DFT results

## SiMe3Cl adsorbed on hydroxylated monoclinic ZrO2(-111), with 4.5 bridging OH per nm², molecular adsorption, coverage 0.75 nm⁻²
r²SCAN+rVV10 results
remark: at best metastable, as a reacted form is lower in r2SCAN+rVV10
net Bader charge on the adsorbate: 0.01 e
vacuum level shift on adsorption: -0.55 eV

## CH3CHI adsorbed on the Ru(0001) surface
rev-vdW-DF2 results
net Bader charge on the adsorbate: 0.05 e
work function change on adsorption (one adsorbate per 1.02 nm²): -0.98 eV
highest harmonic wavenumber of the adsorbate: 3127 cm-1

## iPr-amd adsorbed on Co(0001), iPr-amd: N,N'-diisopropylacetamidinate
rev-vdW-DF2 results
net Bader charge on the adsorbate: -0.46 e
work function change on adsorption (one adsorbate per 1.33 nm²): -1.23 eV
highest harmonic wavenumber of the adsorbate: 3117 cm-1

## EtNH2 adsorbed on Si(100)-(2×1), with one OH and one H on each dimer, and every OH on the same side of the row, molecular adsorption, coverage 0.85 nm⁻²
r²SCAN+rVV10 results
net Bader charge on the adsorbate: 0.08 e
vacuum level shift on adsorption: -0.19 eV

## SiH3(NMe2) adsorbed on a free monolayer of WS2, coverage 0.72 per nm², intact
r²SCAN+rVV10 results
net Bader charge on the adsorbate: 0.02 e
vacuum level shift on adsorption: -0.15 eV

## atomic hydrogen bound to Rh(111) in the presence of 1.3 preadsorbed Cp ligands per nm², A = 1.57 nm²
rev-vdW-DF2 results
net Bader charge on the adsorbate: -0.18 e
work function change on adsorption: 0.00 eV
highest harmonic wavenumber of the adsorbate: 1091 cm-1

## SiH3(NMe2) adsorbed on hydroxylated wurtzite ZnO(0001), with 5.6 bridging OH per nm², molecular adsorption, coverage 0.92 nm⁻²
r²SCAN+rVV10 results
remark: the slab has an unscreened polarization field; a bond of the surface opens
net Bader charge on the adsorbate: 0.22 e
vacuum level shift on adsorption: 0.73 eV

## atomic H adsorbed on fluorinated monoclinic HfO2(001), with 7.6 bridging F per nm², 0.95/nm² coverage
r²SCAN+rVV10 results
remark: one of several forms of this termination; the surface is metastable, as it has a lower form
net Bader charge on the adsorbate: 0.61 e
vacuum level shift on adsorption: -0.66 eV
magnitude of the adsorbate's Hirshfeld spin moment: 0.00 μB